When zinc-blende VN [F-43m] is calculated with PBE (remark: doubtful), the magnetic moment is 0.49 μB per atom.